Ba₂LaNbO₆ in C2/m, No. 12, ε_[010] = +1%, uniaxial
functional: r2SCAN
longest distance from Nb to its first shell of neighbours: 2.009 Å
mean transverse strain: -0.282 %

SrB2C2 in I4/mcm
functional: mTASK
electron effective mass: 1.02 electron masses

BeHg₄Se₅ in I4̄, No. 82
functional: HSE06
volume: 26.3 Å³ per atom

AlBN₂ in R3m, No. 160, ε_[0001] = +1.5%, uniaxial
functional: r2SCAN
volume: 8.3 Å³ per atom